According to HSE06+D3, CH2ClF (chlorofluoromethane) in No. 4 (pressure: 2 GPa) has a longest C bond length in the first coordination shell of 1.084 Å and a relative change in volume ΔV/V0 of -16.08 %.
According to r²SCAN, V3C2N in No. 71 has a longest C bond length in the first coordination shell of 2.065 Å.
At the HSE level, Al4CO4 (aluminum tetraoxycarbide) in No. 36 (under uniaxial strain of +1.5% in the [001] direction) shows a longest C bond length in the first coordination shell of 1.960 Å and a mean strain normal to the load axis of -0.431 %.
At the r²SCAN+D3(BJ) level, SiC (silicon carbide) in No. 65 (pressure: 2 GPa) shows a longest C bond length in the first coordination shell of 1.368 Å and a relative change in volume ΔV/V0 of -1.807 %.